DFT results

r2SCAN gives Zr8NiRuGa2 (P422, #89) a density of 7.175 g/cm³, a mean distance to the nearest neighbour of 2.745 Å, a lattice constant a of 6.602 Å, a lattice constant c of 5.464 Å and a mean distance from the Ru site to its 10 nearest neighbours of 2.766 Å.
PBEsol predicts that PrRhNiSnSb (P4/nmm, #129) has a density of 9.180 g/cm³, a mean distance to the nearest neighbour of 2.659 Å, a lattice constant a of 4.313 Å, a lattice constant c of 10.56 Å and a mean distance from the Pr site to its 16 nearest neighbours of 3.346 Å.
PBEsol gives alpha-B2O3 (P3121) (started as P31) a density of 2.537 g/cm³, a mean distance to the nearest neighbour of 1.372 Å, a lattice constant a of 4.351 Å, a lattice constant c of 8.339 Å and a shortest distance from B to another atom of 1.369 Å. When B2O3 (P3121) is measured, the density is 2.56 g/cm³ (B2O3-I (hexagonal)) and a = 4.336, c = 8.34 Å.
r2SCAN predicts that MoCo3B2 (P6/mmm, #191) (remark: doubtful: a missing or small moment may come from starting with too little spin, or none) has a density of 8.622 g/cm³, a mean distance to the nearest neighbour of 2.124 Å, a lattice constant a of 4.724 Å, a lattice constant c of 2.934 Å and a mean distance from the Mo site to its 20 nearest neighbours of 2.780 Å.
PBEsol gives Mo4GaTe4Se4 (F-43m, #216) ((001) biaxial strain, ε = -1.5%) a density of 7.274 g/cm³, a mean distance to the nearest neighbour of 2.493 Å, a shortest distance from Te to its first shell of neighbours of 2.526 Å, a longest distance from Te to its first shell of neighbours of 2.526 Å and a strain normal to the (001) plane of 1.440 %.
PBEsol predicts that Co2Ni2GeSi (P4mm, #99) has a density of 8.209 g/cm³, a mean distance to the nearest neighbour of 2.255 Å, a lattice constant a of 3.387 Å, a lattice constant c of 5.923 Å and a mean distance from the Co site to its 13 nearest neighbours of 2.664 Å.
r2SCAN gives Sn2GeC5 (Imm2, #44) a density of 5.558 g/cm³, a mean distance to the nearest neighbour of 1.762 Å, a lattice constant a of 6.142 Å, a lattice constant b of 6.915 Å, a lattice constant c of 10.42 Å and a mean distance from the C site to its 4 nearest neighbours of 2.000 Å.
r2SCAN predicts that Ni2Al3 (I4/mmm, #139) has a density of 5.297 g/cm³, a mean distance to the nearest neighbour of 2.457 Å, a lattice constant a of 2.965 Å, a lattice constant c of 14.14 Å and a mean distance from the Ni site to its 8 nearest neighbours of 2.491 Å. Measurements on Ni2Al3 (P-3m1) find a density of 4.787 g/cm³ (X-ray).